DFT results

crystal, symmetry, functional, result
SrCaCo(PO4)2, P-1, r2SCAN+U, rms displacement along one axis at 298 K (Sr) 0.096 Å; rms displacement along one axis at 298 K (Ca) 0.089 Å; rms displacement along one axis at 298 K (Co) 0.085 Å; rms displacement along one axis at 298 K (P) 0.075 Å; rms displacement along one axis at 298 K (O) 0.100 Å
CaCO3-IIIb, P-1, DFT-r2SCAN, rms displacement along one axis at 298 K (Ca) 0.089 Å; rms displacement along one axis at 298 K (C) 0.086 Å; rms displacement along one axis at 298 K (O) 0.112 Å
BaTiO3, P2_1/m, DFT-r2SCAN, rms displacement along one axis at 298 K (Ba) 0.105 Å; rms displacement along one axis at 298 K (Ti) 0.092 Å; rms displacement along one axis at 298 K (O) 0.130 Å
AgInW2O8, P2/c, DFT-r2SCAN, rms displacement along one axis at 298 K (Ag) 0.114 Å; rms displacement along one axis at 298 K (In) 0.075 Å; rms displacement along one axis at 298 K (W) 0.069 Å; rms displacement along one axis at 298 K (O) 0.091 Å
CuPdF4, P21/c, r2SCAN+rVV10, rms displacement along one axis at 298 K (Cu) 0.113 Å; rms displacement along one axis at 298 K (Pd) 0.099 Å; rms displacement along one axis at 298 K (F) 0.131 Å
Ba3MgPt2O9, P-3m1, DFT-r2SCAN, rms displacement along one axis at 298 K (Ba) 0.074 Å; rms displacement along one axis at 298 K (Mg) 0.075 Å; rms displacement along one axis at 298 K (Pt) 0.051 Å; rms displacement along one axis at 298 K (O) 0.102 Å
(H3O)Nd(SO4)2, P2_1/c, r2SCAN+rVV10, rms displacement along one axis at 298 K (Nd) 0.082 Å; rms displacement along one axis at 298 K (H) 0.208 Å; rms displacement along one axis at 298 K (S) 0.085 Å; rms displacement along one axis at 298 K (O) 0.115 Å
CdAlBiTe, R3m, r2SCAN+rVV10, rms displacement along one axis at 298 K (Cd) 0.154 Å; rms displacement along one axis at 298 K (Al) 0.126 Å; rms displacement along one axis at 298 K (Bi) 0.120 Å; rms displacement along one axis at 298 K (Te) 0.128 Å
Na4P2S6, C2/m, DFT-r2SCAN, rms displacement along one axis at 298 K (Na) 0.153 Å; rms displacement along one axis at 298 K (P) 0.104 Å; rms displacement along one axis at 298 K (S) 0.128 Å
ZnNi4O5, C2/m, r2SCAN+U, rms displacement along one axis at 298 K (Zn) 0.069 Å; rms displacement along one axis at 298 K (Ni) 0.061 Å; rms displacement along one axis at 298 K (O) 0.070 Å
B6O, R-3m, DFT-r2SCAN, rms displacement along one axis at 298 K (B) 0.054 Å; rms displacement along one axis at 298 K (O) 0.055 Å
antiperovskite Sc3InN, Pm-3m, DFT-r2SCAN, rms displacement along one axis at 298 K (Sc) 0.070 Å; rms displacement along one axis at 298 K (In) 0.072 Å; rms displacement along one axis at 298 K (N) 0.067 Å
LaYSe3, Pnma, r2SCAN+rVV10, rms displacement along one axis at 298 K (La) 0.084 Å; rms displacement along one axis at 298 K (Y) 0.090 Å; rms displacement along one axis at 298 K (Se) 0.089 Å
6H-perovskite Ba3ErRu2O9, -, DFT-r2SCAN, rms displacement along one axis at 298 K (Ba) 0.090 Å; rms displacement along one axis at 298 K (Er) 0.059 Å; rms displacement along one axis at 298 K (Ru) 0.057 Å; rms displacement along one axis at 298 K (O) 0.094 Å
BaCuF4, Cmc2_1, DFT-r2SCAN, rms displacement along one axis at 298 K (Ba) 0.101 Å; rms displacement along one axis at 298 K (Cu) 0.091 Å; rms displacement along one axis at 298 K (F) 0.123 Å
Sr3SbBO3, P6_3/mmc, DFT-r2SCAN, rms displacement along one axis at 298 K (Sr) 0.091 Å; rms displacement along one axis at 298 K (Sb) 0.092 Å; rms displacement along one axis at 298 K (B) 0.080 Å; rms displacement along one axis at 298 K (O) 0.095 Å
Na2AgP2O7, C2/c, DFT-r2SCAN, rms displacement along one axis at 298 K (Na) 0.118 Å; rms displacement along one axis at 298 K (Ag) 0.111 Å; rms displacement along one axis at 298 K (P) 0.089 Å; rms displacement along one axis at 298 K (O) 0.117 Å
BaMn2Bi2, I4/mmm, r2SCAN+rVV10, rms displacement along one axis at 298 K (Ba) 0.135 Å; rms displacement along one axis at 298 K (Mn) 0.122 Å; rms displacement along one axis at 298 K (Bi) 0.114 Å
Ca2GeO4, Fddd, DFT-r2SCAN, rms displacement along one axis at 298 K (Ca) 0.083 Å; rms displacement along one axis at 298 K (Ge) 0.070 Å; rms displacement along one axis at 298 K (O) 0.092 Å
La3YS6, R-3, r2SCAN+rVV10, rms displacement along one axis at 298 K (La) 0.099 Å; rms displacement along one axis at 298 K (Y) 0.098 Å; rms displacement along one axis at 298 K (S) 0.110 Å
LaAuOSe, Cmme, DFT-r2SCAN, rms displacement along one axis at 298 K (La) 0.079 Å; rms displacement along one axis at 298 K (Au) 0.116 Å; rms displacement along one axis at 298 K (O) 0.088 Å; rms displacement along one axis at 298 K (Se) 0.100 Å
IrSbP, P21/c, DFT-r2SCAN, rms displacement along one axis at 298 K (Ir) 0.050 Å; rms displacement along one axis at 298 K (Sb) 0.057 Å; rms displacement along one axis at 298 K (P) 0.059 Å
InAlS2, C2/m, r2SCAN+rVV10, rms displacement along one axis at 298 K (In) 0.143 Å; rms displacement along one axis at 298 K (Al) 0.106 Å; rms displacement along one axis at 298 K (S) 0.112 Å
CsRbCa2Bi2, P4mm, r2SCAN+rVV10, rms displacement along one axis at 298 K (Cs) 0.175 Å; rms displacement along one axis at 298 K (Rb) 0.199 Å; rms displacement along one axis at 298 K (Ca) 0.131 Å; rms displacement along one axis at 298 K (Bi) 0.131 Å
Sr2P2Se6, P2_1/c, r2SCAN+rVV10, rms displacement along one axis at 298 K (Sr) 0.124 Å; rms displacement along one axis at 298 K (P) 0.102 Å; rms displacement along one axis at 298 K (Se) 0.119 Å
Rb2Zn3O4, C2/c, DFT-r2SCAN, rms displacement along one axis at 298 K (Rb) 0.118 Å; rms displacement along one axis at 298 K (Zn) 0.090 Å; rms displacement along one axis at 298 K (O) 0.097 Å
BaPtH4, Immm, DFT-r2SCAN, rms displacement along one axis at 298 K (Ba) 0.120 Å; rms displacement along one axis at 298 K (Pt) 0.109 Å; rms displacement along one axis at 298 K (H) 0.187 Å
half-Heusler HfRhSb, -, DFT-r2SCAN, rms displacement along one axis at 298 K (Hf) 0.061 Å; rms displacement along one axis at 298 K (Rh) 0.063 Å; rms displacement along one axis at 298 K (Sb) 0.063 Å
V2Fe3Ge2, R3m, DFT-r2SCAN, rms displacement along one axis at 298 K (V) 0.058 Å; rms displacement along one axis at 298 K (Fe) 0.054 Å; rms displacement along one axis at 298 K (Ge) 0.059 Å
Cu2MnSnTe4, I-42m, r2SCAN+rVV10, rms displacement along one axis at 298 K (Cu) 0.140 Å; rms displacement along one axis at 298 K (Mn) 0.129 Å; rms displacement along one axis at 298 K (Sn) 0.113 Å; rms displacement along one axis at 298 K (Te) 0.116 Å
Ca4SiP4, P4_2/nmc, DFT-r2SCAN, rms displacement along one axis at 298 K (Ca) 0.098 Å; rms displacement along one axis at 298 K (Si) 0.080 Å; rms displacement along one axis at 298 K (P) 0.090 Å
Ca3(BO3)2, R-3c, DFT-r2SCAN, rms displacement along one axis at 298 K (Ca) 0.088 Å; rms displacement along one axis at 298 K (B) 0.084 Å; rms displacement along one axis at 298 K (O) 0.100 Å